First-principles data

According to optB86b-vdW, AgAlSeS (I212121) (remark: doubtful: the cell and its end members may not have kept one structure) has an energy relative to the composition-weighted average of AgAlS2 and AgAlSe2 in their I-42d forms of 4.755 meV per atom.

At the DFT-HSE06 level, Sc2Ag2C (R-3m) shows a density of states within about 0.2 eV of the Fermi energy of 0.330 states/eV per atom.

At the MACE-MPA-0 (machine-learned potential) level, a neutral Ti-on-Zn antisite in Sc2TiZnN (P4/mmm) (30-atom cell, chemical potentials of the pure elements) shows a defect formation enthalpy ΔHf of 1.28 eV.

At the DFT-r2SCAN level, the (101) surface plane of ThCr2Si2-type BaRu2As2 (film 3.9 angstroms in thickness) shows an electron affinity of 4.09 eV.

According to rVV10, an atomically thin sheet of PVS4 (C2/m) (N = 2 layers) has a cleavage energy of 0.38 J m⁻².

According to SOGGA, the (010) surface plane of AgTeI (C2/m) (film 8.4 angstroms in thickness) has a work function of 5.09 eV.

According to DFT-HSE06, a Na dopant on a Hf site in HfTe5 (Cmcm) (substitution level 1/6) has a calculated HOMO-LUMO energy gap ΔEHL of 0.000 eV.

According to GFN1-xTB (tight binding), a neutral vacant O site (site 4 of 5) in NbTi5O12 (C2/m) (supercell of 36 atoms) has a density of states within about 0.4 eV of the Fermi energy of 0.647 states/eV per atom.